Simulation summary

According to mTASK, Al$_5$N$_2$P$_3$ [R3m, #160] has an orientationally averaged effective hole mass (harmonic average) of 0.484 mₑ. According to LDA+SOC, SrPbFeNbO6 [F-43m] (remark: not the ground state) has a total magnetic moment per atom of 0.4 μB per atom. At the MS0 level, CrCuTe4 [P2/m] (+3% biaxial strain in the (100) plane) shows a DOS within ~0.2 eV of E$_F$ of 0.259 states/eV per atom, a spin polarization ratio near the Fermi energy of -28.31 % and a largest local spin magnetic moment μ$_{spin}$ of 3.052 μ_B. According to vdW-DF-cx, Ge$_2$SSe$_3$Sn$_2$ [R3m, #160] (+0.75% axial strain in the [11$\bar{2}$0] direction) has a computed electronic band gap of 0.2 eV. At the GW (G₀W₀@r2SCAN) level, As$_2$GeTe$_4$ [R$\bar{3}$m, #166] (ε$_{biax}$ = +1.2% in the (0001) plane) (remark: doubtful) shows a computed minimum vertical band gap of 0.439 eV. According to PET-MAD-S 1.6 (machine-learned potential), AgBaCuSi [R3m, #160] has a formation energy of -0.2 eV per atom. At the GGA-PBEsol level, AgAuCuSbTe$_4$ [P222, #16] shows a cell volume per atom of 26 Å³/atom. At the HSE level, TaNb2C3 [P-6m2] shows a DOS within ~0.4 eV of E$_F$ of 0.600 states/eV per atom.